Relaxed structures from a DFT study of these cases:
- C on O's site with added H near the interface of amorphous HfO2 on amorphous InGaZnO4
- C on O's site near the interface of amorphous HfO2 on amorphous InGaZnO4

They can include metastable forms and reference structures, such as a clean host or a free molecule. Learned potentials proposed many of the starting structures, and made any amorphous part.

A periodic cell (CGa20HHf40In20O159Zn20, charge +3), relaxed in r2SCAN:
261
Lattice="11 0 0 0 11 0 0 0 26.3517" pbc="T T T"
O 7.908 1.054 0.053
O 6.058 8.41 0.09
In 1.726 9.334 0.248
O 5.219 0.105 0.435
O 4.396 5.697 0.429
Ga 0.827 4.384 0.703
O 3.433 8.269 0.672
O 10.284 5.571 0.767
In 9.545 2.156 0.929
Zn 5.241 2.041 1.012
O 0.209 7.934 1.169
O 7.617 9.787 1.531
Zn 6.97 7.523 1.59
O 7.147 5.445 1.744
In 4.863 9.601 1.793
In 1.864 1.074 1.869
O 1.796 5.446 1.949
In 9.687 9.553 1.903
O 0.758 10.281 1.87
O 0.744 2.882 1.969
Zn 7.287 0.613 2.071
O 3.639 2.202 2.151
Ga 8.994 5.524 2.16
In 3.653 6.591 2.17
O 6.639 2.426 2.362
O 8.741 7.448 2.365
O 9.292 0.825 2.631
O 9.206 3.681 2.628
Ga 0.687 6.845 2.592
O 3.231 10.537 2.716
Zn 2.875 3.814 2.802
O 5.328 7.783 2.763
Zn 6.188 4.194 2.971
O 2.061 7.834 3.271
O 4.464 4.864 3.433
O 5.817 10.907 3.378
O 10.424 5.949 3.633
Ga 1.748 9.688 3.556
Zn 4.23 1.034 3.68
In 0.049 3.853 3.781
Zn 8.173 2.475 3.89
O 10.32 9.258 3.955
O 1.254 0.652 4.069
O 1.935 4.044 4.503
In 10.226 0.35 4.569
In 9.099 7.586 4.578
In 5.812 7.327 4.718
O 7.475 6.062 4.83
Ga 6.824 10.444 4.804
O 7.314 8.736 4.949
O 6.749 3.314 5.006
O 3.885 6.706 5.143
O 8.177 0.709 5.177
O 10.134 2.62 5.157
O 2.493 9.631 5.306
O 3.768 1.924 5.37
In 3.644 4.626 5.482
Ga 3.052 8.06 6.018
In 2.102 0.647 6.056
Zn 5.51 2.135 6.058
Ga 7.173 4.746 6.08
O 5.94 0.102 6.303
O 0.104 10.643 6.415
O 9.823 7.518 6.561
O 4.783 8.498 6.755
Zn 0.329 8.755 6.819
Ga 10.581 3.09 6.896
O 5.516 5.099 6.889
Ga 7.821 0.936 7.041
O 1.765 7.501 7.149
O 0.048 4.804 7.336
O 8.405 4.736 7.422
O 1.01 1.948 7.495
O 3.076 4.454 7.5
Ga 4.852 10.183 7.473
O 9.257 2.065 7.737
O 6.568 2.167 7.713
Ga 9.679 6.073 7.665
Zn 5.557 7.006 7.674
O 8.579 10.464 7.834
O 3.173 10.886 7.816
Zn 1.665 5.751 7.904
In 10.496 0.307 8.314
Zn 2.355 2.865 8.488
O 7.287 7.176 8.515
Ga 4.738 4.524 8.634
O 0.781 9.601 8.897
In 7.918 3.303 9.032
O 5.908 10.317 9.003
In 7.743 9.086 9.058
O 4.161 2.824 9.207
Zn 5.502 1.361 9.312
O 4.574 6.347 9.266
O 10.272 6.716 9.383
Ga 2.511 10.281 9.508
O 6.315 4.452 9.795
O 2.087 5.796 9.847
O 3.623 8.835 9.939
O 9.579 3.887 10.146
Ga 10.974 8.387 10.085
O 10.033 0.831 10.23
O 3.962 0.321 10.44
O 7.085 1.795 10.417
O 1.635 2.958 10.404
In 6.446 6.455 10.4
Ga 3.163 7.149 10.457
O 9.308 9.101 10.538
Ga 5.062 9.771 10.714
Zn 10.825 2.445 10.751
Ga 9.769 5.566 10.803
O 6.572 8.602 10.898
O 1.47 10.929 11.099
Ga 1.629 4.66 11.168
O 1.325 7.96 11.254
In 3.677 2.321 11.406
In 8.456 0.684 11.503
O 8.252 6.272 11.556
O 4.437 6.886 11.941
Zn 6.124 2.835 11.986
O 0.123 5.261 12.057
C 1.993 10.975 12.238
In 8.381 8.38 12.319
O 2.912 4.259 12.4
O 5.145 9.912 12.726
O 2.148 1.122 12.839
Ga 4.277 5.308 12.892
O 2.398 9.922 12.866
H 6.081 10.156 12.901
O 7.533 2.011 13.081
O 5.925 4.483 13.122
Ga 1.144 8.334 13.091
O 7.986 10.429 13.106
In 9.755 2.777 13.18
O 10.316 8.57 13.291
Zn 5.403 7.933 13.441
Zn 7.575 5.614 13.535
O 1.851 6.673 13.665
O 7.183 7.496 13.727
O 9.322 4.686 13.927
O 0.743 3.348 14.249
Hf 0.416 5.296 14.211
Zn 9.812 10.003 14.376
Zn 3.881 10.074 14.353
O 4.218 5.704 14.726
Hf 7.308 0.964 14.767
Hf 1.866 1.723 14.894
O 1.673 8.731 14.981
O 0.316 0.051 15.236
O 4.55 8.409 15.198
O 5.827 2.247 15.406
Hf 2.895 7.141 15.446
O 8.815 2.457 15.502
Hf 5.344 4.2 15.496
O 7.111 5.085 15.547
O 3.085 0.23 15.629
O 5.842 10.751 15.62
O 8.685 10.847 15.699
O 3.296 2.873 15.816
O 10.261 6.022 15.772
O 1.734 5.469 15.976
Hf 8.954 4.478 16.109
Hf 10.002 1.17 16.613
O 0.856 2.009 16.565
Hf 4.601 1.185 16.743
Hf 1.035 9.633 16.763
O 7.487 7.795 16.931
Hf 5.962 9.109 16.939
O 10.622 8.186 17.192
O 2.245 7.834 17.273
O 10.805 4.202 17.426
O 5.292 4.433 17.439
Hf 0.489 6.331 17.448
Hf 1.885 3.432 17.626
O 10.319 10.591 17.833
O 8.21 4.737 17.906
O 5.02 7.595 17.913
O 6.003 1.6 18.103
Hf 6.679 6.135 18.176
Hf 8.884 8.685 18.233
O 4.737 10.262 18.183
O 2.089 10.406 18.234
O 9.341 1.946 18.342
O 3.47 2.212 18.276
O 7.359 10.038 18.337
O 2.007 5.228 18.629
Hf 3.409 8.624 19.018
O 1.053 2.402 19.122
Hf 5.256 3.298 19.263
Hf 9.966 3.747 19.3
O 10.524 6.067 19.265
O 8.056 7.174 19.319
Hf 9.809 0.441 19.734
Hf 6.297 0.34 19.777
Hf 2.55 0.905 19.763
O 5.778 5.368 19.76
O 1.567 7.885 19.753
O 9.896 9.16 19.952
O 6.827 2.551 20.287
O 4.565 1.332 20.391
O 8.605 4.679 20.422
Hf 1.349 5.889 20.447
O 0.594 0.203 20.641
O 4.195 7.665 20.618
O 3.038 10.014 20.561
O 8.116 0.122 20.744
O 9.742 2.213 20.812
O 4.102 3.872 20.801
O 0.317 4.225 20.895
Hf 9.212 6.531 20.965
Hf 0.69 9.164 21.136
O 5.993 9.946 21.401
O 2.311 2.009 21.498
Hf 4.646 5.784 21.603
Hf 7.609 3.61 21.845
O 0.081 7.077 21.753
Hf 0.428 2.368 21.929
O 7.994 7.81 21.904
O 2.529 6.003 22.023
O 6.492 5.25 22.27
Hf 4.173 9.258 22.25
Hf 4.156 2.387 22.371
Hf 7.907 9.772 22.372
O 2.07 8.739 22.588
O 10.088 9.602 22.554
O 4.053 0.25 22.84
O 8.887 5.478 22.805
O 6.189 2.493 22.924
O 5.071 7.411 23.061
O 4.142 4.338 23.216
O 8.762 2.874 23.351
O 0.574 0.874 23.459
Hf 1.528 7.017 23.51
O 0.455 3.466 23.584
Hf 7.225 6.737 23.573
O 8.509 0.108 23.979
O 7.213 8.799 24.071
O 3.293 2.16 24.331
Hf 9.675 4.443 24.443
Hf 10.381 10.469 24.401
O 3.962 9.278 24.496
O 6.129 0.342 24.554
Hf 7.306 2.034 24.628
O 0.073 6.061 24.572
O 2.932 6.369 24.73
Hf 4.135 0.256 24.872
O 5.888 5.87 24.889
O 0.616 8.65 24.895
Hf 1.207 2.072 25.022
Hf 3.971 4.35 25.185
O 8.51 6.401 25.177
Hf 4.577 7.44 25.317
O 5.556 3.093 25.75
O 8.189 3.67 25.665
Hf 7.26 10.046 25.777
O 10.816 0.786 25.948
O 10.718 3.304 25.933
Hf 10.155 7.312 25.869
O 9.29 9.264 25.902
O 2.225 3.727 26.018
O 2.385 0.393 26.098
Zn 6.736 4.817 26.314

A periodic cell (CGa20HHf40In20O159Zn20, charge +3), relaxed in r2SCAN:
261
Lattice="11 0 0 0 11 0 0 0 26.3517" pbc="T T T"
O 7.893 1.036 0.052
O 6.048 8.395 0.082
In 1.716 9.32 0.236
O 5.211 0.097 0.437
O 4.389 5.682 0.425
Ga 0.83 4.368 0.697
O 3.426 8.261 0.665
O 10.29 5.561 0.776
In 9.529 2.151 0.906
Zn 5.236 2.034 0.997
O 0.198 7.928 1.162
O 7.606 9.773 1.529
Zn 6.96 7.495 1.567
O 7.142 5.424 1.728
In 4.866 9.589 1.787
In 1.866 1.067 1.857
O 1.793 5.43 1.948
In 9.681 9.54 1.883
O 0.758 10.272 1.868
O 0.745 2.874 1.969
Zn 7.273 0.599 2.067
O 3.638 2.203 2.144
Ga 8.988 5.509 2.154
In 3.64 6.588 2.151
O 8.73 7.432 2.348
O 6.619 2.413 2.366
O 9.275 0.831 2.624
O 9.202 3.67 2.622
Ga 0.678 6.831 2.577
O 5.324 7.77 2.748
O 3.24 10.531 2.713
Zn 2.874 3.808 2.81
Zn 6.171 4.19 2.958
O 2.056 7.821 3.251
O 4.457 4.881 3.444
O 5.826 10.891 3.404
Ga 1.758 9.674 3.538
O 10.418 5.942 3.628
Zn 4.25 1.035 3.658
In 0.049 3.848 3.773
Zn 8.161 2.467 3.87
O 10.298 9.257 3.939
O 1.259 0.657 4.051
In 10.228 0.358 4.53
O 1.934 4.04 4.513
In 9.085 7.582 4.551
In 5.807 7.332 4.699
O 7.466 6.061 4.791
Ga 6.833 10.448 4.838
O 6.75 3.311 4.993
O 7.309 8.733 4.968
O 8.194 0.711 5.203
O 10.137 2.632 5.168
O 3.887 6.742 5.175
O 2.469 9.619 5.301
O 3.784 1.91 5.352
In 3.636 4.663 5.482
In 2.125 0.652 6.023
Ga 7.17 4.754 6.048
Zn 5.509 2.146 6.056
Ga 3.084 8.099 6.076
O 5.984 0.114 6.361
O 0.109 10.634 6.362
O 9.833 7.522 6.525
Zn 0.337 8.748 6.726
O 4.806 8.54 6.792
Ga 10.587 3.125 6.896
O 5.526 5.12 6.876
Ga 7.818 0.968 7.062
O 1.774 7.543 7.19
O 0.053 4.834 7.351
O 8.411 4.773 7.383
O 1.016 1.954 7.478
O 3.073 4.462 7.495
Ga 4.879 10.212 7.542
O 6.575 2.227 7.704
Ga 9.683 6.11 7.665
Zn 5.621 7.031 7.659
O 9.281 2.094 7.782
O 3.181 10.901 7.789
Zn 1.674 5.776 7.91
O 8.583 10.532 7.922
In 10.53 0.345 8.217
Zn 2.349 2.878 8.5
O 7.317 7.228 8.548
Ga 4.73 4.564 8.628
O 0.783 9.691 8.914
In 7.892 3.396 9.001
In 7.72 9.144 9.132
O 5.881 10.411 9.104
O 4.164 2.854 9.215
O 4.58 6.392 9.211
Zn 5.522 1.42 9.33
O 10.281 6.777 9.375
Ga 2.524 10.306 9.488
O 6.298 4.503 9.799
O 2.12 5.82 9.838
O 3.65 8.879 9.937
O 9.568 3.989 10.075
Ga 0 8.425 10.079
O 10.18 0.856 10.269
O 7.171 1.831 10.373
O 1.599 2.994 10.402
In 6.414 6.511 10.436
Ga 3.204 7.181 10.428
O 3.819 0.367 10.453
O 9.355 9.194 10.565
H 10.905 0.359 10.738
Zn 10.752 2.668 10.83
Ga 9.779 5.638 10.809
O 6.597 8.654 10.936
Ga 5.009 9.848 10.873
Ga 1.67 4.704 11.174
O 1.352 7.973 11.236
O 1.312 10.869 11.17
In 3.669 2.327 11.409
In 8.416 0.71 11.527
O 8.256 6.315 11.556
O 4.506 6.884 11.88
Zn 6.101 2.84 12.031
O 0.14 5.279 12.042
In 8.409 8.405 12.335
C 1.87 10.99 12.301
O 2.974 4.273 12.367
O 5.048 9.947 12.731
O 2.079 1.17 12.81
Ga 4.305 5.368 12.905
O 2.241 9.976 12.972
O 7.509 1.981 13.075
O 5.944 4.497 13.149
Ga 1.159 8.295 13.088
In 9.713 2.788 13.246
O 8.251 10.461 13.153
O 10.335 8.459 13.328
Zn 5.511 8.181 13.384
Zn 7.58 5.657 13.565
O 1.919 6.652 13.638
O 7.206 7.529 13.751
O 9.324 4.718 13.926
O 0.743 3.364 14.239
Hf 0.437 5.32 14.217
Zn 3.951 10.141 14.293
Zn 9.881 9.966 14.38
Hf 7.308 0.842 14.734
O 4.232 5.691 14.743
Hf 1.883 1.733 14.89
O 1.647 8.672 15.008
O 0.332 0.034 15.23
O 4.566 8.437 15.239
O 5.872 2.229 15.363
O 8.879 2.434 15.428
Hf 5.379 4.188 15.469
Hf 2.942 7.155 15.456
O 3.112 0.238 15.601
O 7.137 5.09 15.581
O 5.852 10.742 15.677
O 8.691 10.814 15.731
O 3.331 2.87 15.787
O 10.268 6.009 15.787
O 1.74 5.479 15.965
Hf 8.985 4.455 16.11
O 0.868 2.002 16.55
Hf 10.013 1.139 16.605
Hf 4.621 1.227 16.689
Hf 1.048 9.606 16.769
O 7.476 7.755 16.932
Hf 5.942 9.052 16.95
O 10.631 8.168 17.198
O 2.26 7.812 17.292
O 10.818 4.183 17.427
O 5.315 4.37 17.425
Hf 0.511 6.322 17.45
Hf 1.883 3.41 17.645
O 10.36 10.578 17.836
O 8.237 4.678 17.916
O 5.01 7.515 17.901
O 5.987 1.552 18.099
Hf 6.679 6.079 18.156
Hf 8.881 8.641 18.229
O 2.133 10.384 18.218
O 9.332 1.924 18.318
O 3.469 2.183 18.255
O 7.394 10.011 18.333
O 4.792 10.154 18.305
O 2.015 5.207 18.635
Hf 3.417 8.579 19.027
O 1.059 2.371 19.12
Hf 5.251 3.258 19.259
Hf 9.934 3.731 19.285
O 10.519 6.046 19.26
O 8.045 7.132 19.309
Hf 9.781 0.41 19.718
O 5.773 5.328 19.748
Hf 6.264 0.259 19.752
Hf 2.547 0.869 19.75
O 1.556 7.855 19.753
O 9.89 9.12 19.949
O 6.82 2.534 20.278
O 4.552 1.297 20.383
O 8.6 4.666 20.433
Hf 1.334 5.859 20.449
O 0.571 0.181 20.625
O 4.191 7.63 20.628
O 2.995 9.975 20.577
O 8.092 0.085 20.736
O 9.725 2.185 20.789
O 4.092 3.842 20.795
O 0.304 4.193 20.882
Hf 9.204 6.521 20.959
Hf 0.693 9.144 21.126
O 5.973 9.908 21.408
O 2.301 1.976 21.492
Hf 4.638 5.749 21.596
Hf 7.587 3.586 21.831
O 0.074 7.052 21.756
Hf 0.415 2.335 21.904
O 7.975 7.792 21.895
O 2.519 5.973 22.023
O 6.482 5.231 22.267
Hf 4.155 9.232 22.257
Hf 4.144 2.358 22.361
Hf 7.896 9.752 22.366
O 10.075 9.582 22.549
O 2.056 8.711 22.597
O 4.043 0.226 22.838
O 8.88 5.476 22.811
O 6.176 2.466 22.921
O 5.06 7.39 23.069
O 4.134 4.313 23.21
O 8.749 2.854 23.333
O 0.567 0.848 23.45
Hf 1.516 6.989 23.504
O 0.439 3.437 23.566
Hf 7.218 6.718 23.569
O 8.499 0.093 23.977
O 7.215 8.777 24.072
O 3.286 2.138 24.325
Hf 9.674 4.416 24.421
Hf 10.374 10.448 24.39
O 3.948 9.26 24.497
O 6.121 0.316 24.55
Hf 7.301 2.006 24.613
O 0.062 6.036 24.573
O 2.924 6.346 24.728
Hf 4.127 0.238 24.868
O 5.88 5.845 24.884
O 0.602 8.629 24.891
Hf 1.199 2.055 25.008
Hf 3.969 4.332 25.177
O 8.494 6.38 25.188
Hf 4.568 7.42 25.307
O 5.558 3.077 25.738
O 8.2 3.635 25.661
Hf 7.256 10.027 25.772
O 10.804 0.776 25.939
O 10.722 3.296 25.925
Hf 10.144 7.289 25.866
O 9.284 9.249 25.904
O 2.225 3.706 26.011
O 2.376 0.377 26.094
Zn 6.749 4.795 26.293

A periodic cell (CGa20HHf40In20O159Zn20, charge +3), relaxed in r2SCAN:
261
Lattice="11 0 0 0 11 0 0 0 26.3517" pbc="T T T"
O 7.878 1.003 0.053
O 6.04 8.363 0.092
In 1.71 9.283 0.242
O 5.183 0.064 0.447
O 4.375 5.652 0.437
Ga 0.826 4.328 0.701
O 3.42 8.229 0.674
O 10.291 5.53 0.798
In 9.52 2.119 0.911
Zn 5.228 1.997 1.018
O 0.199 7.896 1.166
O 7.601 9.742 1.537
Zn 6.967 7.496 1.593
O 7.144 5.412 1.746
In 4.83 9.567 1.809
In 1.863 1.022 1.893
In 9.682 9.53 1.888
O 0.753 10.244 1.86
O 0.738 2.83 1.965
O 1.793 5.383 1.951
Zn 7.268 0.573 2.071
O 3.636 2.148 2.17
Ga 8.986 5.487 2.176
In 3.636 6.558 2.176
O 6.633 2.399 2.353
O 8.743 7.422 2.363
O 9.281 0.781 2.614
O 9.201 3.638 2.624
Ga 0.674 6.784 2.569
Zn 2.881 3.766 2.815
O 5.321 7.749 2.757
O 3.209 10.46 2.798
Zn 6.171 4.167 2.97
O 2.044 7.777 3.248
O 4.452 4.847 3.442
O 5.813 10.878 3.392
O 10.414 5.908 3.632
Ga 1.667 9.616 3.576
Zn 4.213 0.98 3.706
In 0.057 3.82 3.766
Zn 8.151 2.454 3.871
O 10.369 9.25 3.94
O 1.252 0.635 4.07
O 1.939 4.003 4.513
In 10.22 0.36 4.556
In 9.112 7.584 4.556
In 5.811 7.332 4.711
O 7.478 6.067 4.805
Ga 6.83 10.444 4.824
O 7.33 8.735 4.942
O 6.745 3.305 4.993
O 3.872 6.723 5.146
O 8.179 0.719 5.175
O 10.149 2.618 5.166
O 3.762 1.868 5.386
O 2.262 9.517 5.393
In 3.627 4.653 5.484
Ga 7.19 4.743 6.05
In 2.076 0.639 6.066
Zn 5.499 2.137 6.063
Ga 3.06 8.035 6.101
O 5.971 0.117 6.328
O 0.05 10.716 6.42
O 9.905 7.539 6.498
O 4.809 8.534 6.713
Zn 0.413 8.809 6.732
O 5.532 5.113 6.845
Ga 10.607 3.102 6.895
Ga 7.839 0.971 7.043
O 0.08 4.815 7.334
O 1.806 7.51 7.296
O 8.408 4.805 7.404
O 1.026 1.972 7.535
O 3.082 4.468 7.503
Ga 4.885 10.192 7.505
Ga 9.728 6.103 7.603
Zn 5.647 7.042 7.615
O 9.257 2.121 7.742
O 6.586 2.214 7.706
O 3.193 10.888 7.792
O 8.575 10.519 7.893
Zn 1.673 5.743 8
In 10.496 0.366 8.339
Zn 2.348 2.919 8.525
Ga 4.763 4.552 8.592
O 7.28 7.275 8.587
O 0.804 9.689 8.846
In 7.92 3.367 9.032
O 5.889 10.355 9.047
O 4.569 6.396 9.104
O 4.192 2.827 9.169
In 7.707 9.186 9.153
Zn 5.567 1.354 9.291
O 10.292 6.778 9.314
Ga 2.544 10.307 9.486
O 6.309 4.521 9.775
O 3.659 8.868 9.925
O 2.158 5.738 9.956
Ga 10.984 8.44 9.96
O 9.588 3.993 10.115
O 10.039 0.938 10.249
Ga 3.253 7.14 10.329
O 3.965 0.355 10.443
O 7.104 1.849 10.446
In 6.381 6.532 10.429
O 1.663 3.071 10.474
O 9.369 9.155 10.571
Zn 10.813 2.567 10.774
Ga 9.747 5.677 10.754
Ga 4.989 9.795 10.922
O 1.461 0.132 10.976
O 6.598 8.739 11.016
O 1.354 8.086 11.115
In 3.739 2.321 11.293
Ga 1.64 4.715 11.357
In 8.493 0.724 11.542
O 8.229 6.364 11.539
O 4.516 6.716 11.731
Zn 6.151 2.845 12.045
O 0.103 5.509 12.027
C 1.699 0.234 12.193
In 8.455 8.425 12.338
O 1.984 1.403 12.72
O 2.85 4.232 12.751
O 4.68 9.757 12.777
Ga 4.308 5.374 12.922
Ga 1.152 8.414 12.896
O 1.688 10.255 13.022
O 7.537 1.939 13.091
In 9.733 2.947 13.187
O 5.953 4.5 13.213
O 8.406 10.45 13.222
O 10.399 8.184 13.527
Zn 7.527 5.747 13.563
O 1.943 6.905 13.633
Zn 5.654 8.427 13.682
O 7.278 7.618 13.812
O 9.199 4.837 13.944
O 0.61 3.843 14.109
Hf 0.21 5.797 14.177
Zn 3.527 10.023 14.289
Hf 2.175 2.69 14.374
Zn 9.911 9.834 14.526
O 4.348 5.89 14.716
Hf 7.462 0.924 14.828
O 2.013 8.937 15.117
O 3.14 0.688 15.251
O 6.085 2.407 15.393
O 9.028 2.436 15.417
O 4.647 8.574 15.421
Hf 5.457 4.349 15.473
Hf 2.993 7.223 15.489
O 0.352 10.787 15.491
H 2.244 0.461 15.575
O 3.574 3.251 15.678
O 7.173 5.289 15.739
O 1.634 5.655 15.816
O 5.916 10.887 15.781
O 8.813 10.891 15.829
O 10.143 6.067 15.899
O 1.08 2.194 16.004
Hf 8.99 4.44 16.122
Hf 10.267 1.18 16.603
Hf 4.771 1.44 16.588
Hf 1.038 9.495 16.908
O 7.466 7.82 16.967
Hf 5.949 9.109 17.042
O 2.257 7.697 17.348
O 10.617 8.094 17.263
O 10.81 4.093 17.387
O 5.369 4.35 17.453
Hf 0.52 6.262 17.474
Hf 1.85 3.303 17.578
O 5.027 7.463 17.911
O 10.45 10.572 17.917
O 8.259 4.588 17.957
O 5.967 1.524 18.111
Hf 6.688 6.055 18.133
O 2.303 10.367 18.126
O 3.493 2.194 18.155
O 9.318 1.868 18.281
Hf 8.884 8.626 18.263
O 7.487 10.075 18.4
O 2.006 5.101 18.575
O 4.903 10.005 18.567
O 1.01 2.057 18.806
Hf 3.46 8.483 19.067
Hf 5.249 3.256 19.27
Hf 9.845 3.686 19.256
O 10.519 5.958 19.274
O 8.057 7.084 19.297
Hf 9.744 0.383 19.702
Hf 2.571 0.785 19.708
Hf 6.261 0.214 19.809
O 5.789 5.303 19.756
O 1.558 7.787 19.761
O 9.886 9.02 19.995
O 6.815 2.51 20.28
O 4.526 1.28 20.366
Hf 1.333 5.757 20.435
O 8.606 4.638 20.479
O 0.55 0.125 20.616
O 2.943 9.916 20.585
O 0.382 4.027 20.749
O 4.203 7.579 20.671
O 8.093 0.055 20.802
O 9.716 2.15 20.768
O 4.073 3.825 20.793
Hf 9.198 6.507 20.968
Hf 0.693 9.095 21.136
O 2.264 1.959 21.398
O 5.962 9.887 21.462
Hf 4.635 5.707 21.619
Hf 7.558 3.552 21.847
O 0.084 6.949 21.755
Hf 0.389 2.244 21.912
O 7.944 7.751 21.901
O 2.508 5.909 22.016
O 6.469 5.19 22.297
Hf 4.138 9.195 22.29
Hf 4.103 2.321 22.353
Hf 7.898 9.713 22.392
O 2.05 8.647 22.612
O 10.083 9.511 22.575
O 4.004 0.195 22.837
O 8.874 5.455 22.83
O 6.136 2.418 22.915
O 5.05 7.359 23.099
O 4.12 4.269 23.216
O 8.717 2.814 23.339
O 0.582 0.786 23.457
O 0.409 3.384 23.545
Hf 1.506 6.922 23.501
Hf 7.213 6.683 23.593
O 8.498 0.045 23.991
O 7.22 8.731 24.097
O 3.254 2.099 24.308
Hf 9.654 4.378 24.427
Hf 10.371 10.395 24.407
O 3.938 9.235 24.508
O 6.106 0.272 24.557
Hf 7.268 1.972 24.625
O 0.055 5.985 24.59
O 2.921 6.301 24.728
Hf 4.11 0.212 24.877
O 5.869 5.803 24.9
O 0.597 8.581 24.901
Hf 1.185 2.017 25.016
Hf 3.963 4.302 25.186
O 8.486 6.336 25.213
Hf 4.559 7.385 25.327
O 5.539 3.028 25.74
O 8.181 3.6 25.667
Hf 7.248 9.988 25.786
O 10.788 0.744 25.937
O 10.711 3.267 25.925
Hf 10.142 7.249 25.881
O 9.281 9.211 25.92
O 2.218 3.666 26.009
O 2.367 0.351 26.106
Zn 6.75 4.774 26.316
